| Crystal | Space group | System | Functional | Remark | Lowest optical phonon frequency at Γ (imaginary shown as negative) [cm^-1] |
|---|---|---|---|---|---|
| stibnite-type bismuth sulfide | - | +1.5% biaxial strain in the (100) plane, other dimensions held | MACE-MPA-0+D3(BJ) (machine-learned potential) | - | 10.34 |
| ordered Ir3Si0.5Ge0.5 | I-42m | +2.25% uniaxial strain along [001] | hybrid DFT (HSE06) | - | 67.00 |
| Zr4LiCu | Cmmm | - | DFT (r2SCAN) | - | 103.3 |
| tungstenite (tungsten disulfide) | P6_3/mmc | +2.25% shear strain between [11-20] and [0001] | GFN1-xTB (tight binding) | doubtful: it relaxed to a cell whose proportions differ from the given one's by over 8% | 21.98 |